A recoiling Hf atom in HfO2 (monoclinic baddeleyite structure, axes a < b < c, β = 99°, bonded to 7 O, 192-atom cell at 0 K, kicked about 3° off the line of one of its bonds, away from that neighbour, 16° from pointing at a bonded neighbour, 68° from the c axis, on a line that passes 0.6 Å from the O atom 2.1 Å ahead, one trajectory after a recoil of 61.6 eV) was studied in HSE06 on r2SCAN geometries (remark: not checked against measurements), where its stored energy of the relaxed damage equals 9.45 eV. Within ωB97M-V/C-PCM//B3LYP-D4, aqueous-phase Si–H scission of SiH(OH)2-H by the OH⁻ ion (with 3 extra explicit water molecules and 1 M etchant, via an associative route) (remark: this method missed its lab check) is found to have a relative free energy of the product complex (PC) at 25 °C, with the sum of the isolated reactants set to zero of -103.7 kJ mol⁻¹. Within HSE, the Zn–W complex (ZnIn–WIn) in c-In2O3 (ground-state configuration in each charge state) (remark: not checked against measurements) is found to have a lowest of the three principal elastic dipole components, charge +2, Fermi level pinned to the VBM (positive = lattice dilation) of -6.0 eV, an intermediate principal value of the elastic dipole tensor (positive = expansive) for charge state +2, Fermi level at the VBM of -3.9 eV and a largest elastic dipole eigenvalue at charge +2, Fermi energy at the valence-band maximum (positive if the lattice expands) of -1.5 eV. conversion of surface-bound cyclo[C(CH)CCCHCH(O)] to cyclo[C(CH)CCCCH(O)] by O adatoms, with OH* as co-product, on Ir(100) was studied in rev-vdW-DF2 (remark: not checked against measurements), where its energy change of the surface reaction, each species adsorbed on its own equals 0.37 eV. the reaction Mo(CH2CHCH2)Cp(CO)* → Mo(CH2CHCH2)(Cp)* + CO* on Mo(321) was studied in harmonic transition-state theory on r2SCAN+rVV10//rev-vdW-DF2 (remark: the same calculation in rev-vdW-DF2 missed its lab check on barriers; an adsorbate's ring lies on the surface, and has nearly left its metal; the barrier may be too low, as DFT didn't follow the whole path), where its log10(k1/s⁻¹), forward step, T = 200 °C equals 4.2, its log10(k1/s⁻¹), forward step, T = 300 °C equals 5.8 and its log10(k1/s⁻¹), forward step, T = 400 °C equals 6.9. An ordered monolayer of the alkyne C12H5F17 (R-C≡CH → RCC* + ½ H2, R = 1H,1H,2H,2H-perfluorodecyl) on bare Al(111) was studied in rev-vdW-DF2 (remark: this kind of calculation missed its lab check), where its most stable coverage by energy per molecule (among 2.42, 2.9 and 3.63) equals 2.42 molecules/nm². The Ga–Al complex (GaZr–AlZr) in baddeleyite (ZrO2) (charge -1, spin 1/2, about C1 symmetry, nucleus: Al with 6 O at 1.88 to 2.04 Å, part of the defect, 1.94 Å from the atom with the most spin) was studied in HSE (remark: this charge is never the stable one; the isotropic part lacks core polarization), where its smallest-magnitude principal value of the ²⁷Al hyperfine tensor equals -21.5 MHz, its intermediate-magnitude principal component of A(²⁷Al) equals -24.6 MHz and its largest-magnitude principal value of the ²⁷Al hyperfine tensor equals -24.8 MHz. In2O3 (Ia-3) doped on O sites at an atomic ratio I/(I + O) = 4.17% (1.9×10²¹ cm⁻³) (periodic neutral impurities, r2SCAN lattice of the undoped host, spin-orbit coupling neglected) was studied in TASK on r2SCAN geometries (remark: not checked against measurements), where its zone-folding-corrected Fermi velocity ratio vF(doped)/vF(undoped band) equals 0.97, its unfolded spectral weight at the Fermi wave vector kF equals 87 %, its site-projected band weight on I (Fermi surface) equals 3.1 % and its site-projected band weight at the Fermi surface (replaced atom, before doping) equals 1.9 %.